Calculated properties

Within DSH, Br1 Cl1 Cs1 Hg1 I1 (P2₁/m) is found to have a calculated energy gap of 4.75 eV.